{"formula": "cubic NiAl3(111)", "sg": "Pm-3m, #221", "case": "13.3 Å thick film", "xc": "DFT (PBE)", "mean distance to the nearest neighbour [Å]": 2.608, "distance between the film's outermost nuclei [Å]": 11.15, "shortest distance between two atoms [Å]": 2.525}